DFT results

Crystal & Space group & System & observed & Functional & Remark & Result \\
\hline
LiPtInGa & F-43m & - & - & TPSS & - & volume 16.2 Å³/atom \\
trigonal Al$_{4}$Te$_{2}$SeS & P3m1 & -1% uniaxial strain along [1-100] & - & PBE+D3(BJ) & - & lattice constant a 3.829 Å; lattice constant c 16.50 Å; density 3.736 g/cm³; mean distance to the nearest neighbour 2.511 Å; shortest distance from Se to its first shell of neighbours 2.478 Å; longest distance from Se to its first shell of neighbours 2.486 Å \\
tetragonal ruthenium dioxide & I4$_{1}$/amd & - & RuO2 (P42/mnm): formation enthalpy = -72.8 kcal/mol (298 K) & DFT-PBEsol & - & energy of formation -0.90 eV/atom \\
Ag2CO3 & P21/m & - & - & DFT-PBEsol & doubtful & hole mass (harmonic mean over directions) 1.060 m_e \\